Computed values

compound  case  method  remark  result
otherwise H-covered Si(001)-2×1  band of the Sb-H stretch of SbH2 bonded to Ge (2 modes per cell) at the reacting site after the step SbH3(g) → SbH2* + H* (at the two atoms of one dimer (bare Ge and bare Ge)), 2.4 nm² cell  DFT (PBEsol)  not checked against measurements; the product may have lower forms; rough, from few k-points  infrared intensity (per cell, summed over both in-plane directions) 230 km/mol
OH-terminated α-cristobalite SiO2(101) with 4.9 single Si-OH groups per nm²  band of the C-C stretch of CH2 bonded to C and Si (mixed with the rock of CH3 bonded to C; C-C stretch of CH3 bonded to C; the lower in wavenumber of 2 such; one mode per cell) at the reacting site after the step O-H* + Si(nPr)(OMe)3 → O-Si(nPr)(OMe)2* + MeOH, 1.6 nm² cell  DFT (PBEsol)  not checked against measurements; the product may have lower forms; rough, from few k-points  infrared intensity (per cell, summed over both in-plane directions) 8.5 km/mol
β-Si3N4(0001) with 6.0 Si-H and 6.0 NH per nm²  band of the bend of NH bonded to two Si (mixed with the antisymmetric Si-N stretch of NH bonded to two Si; 9 modes per cell), 1.5 nm² cell  rev-vdW-DF2  not checked against measurements  infrared intensity (per cell, field normal to the surface) 150 km/mol